DFT results

formula & symmetry & theory & remark & energy relative to the composition-weighted average of Pb₃STe₂ and Pb₃SSe₂ in their P3̄m1 forms [meV atom⁻¹] \\
\hline
Pb₃STeSe & C2/m & r²SCAN+rVV10 & doubtful: it includes the strain energy of another functional's geometry & 14.64 \\
Pb₆S₂TeSe₃ & Cm & r²SCAN+rVV10 & doubtful: it includes the strain energy of another functional's geometry & 6.762 \\